DFT results

According to r²SCAN, cubic intermetallic FeIr [Pm-3m] has a maximum local moment m_max of 3.35 Bohr magnetons, a saturation magnetic polarisation J_s of 0.00 T, an absolute value of the spin polarization at E_F of 0.00 % and a lowest energy among non-FM spin configurations, referenced to FM of -138 meV per magnetic atom. At the r²SCAN level, BaY2Te4 [Pnma] shows a B_0 of 42 GPa. According to HSE, monoclinic CaSnSiO5 [C2/c] has a calculated minimum direct band gap of 5.43 eV. According to HSE, orthorhombic silver sulfide Ag2S3 [Fdd2] (remark: without LO-TO splitting) has a highest phonon wavenumber at q = 0 (without LO–TO splitting) of 487 cm⁻¹.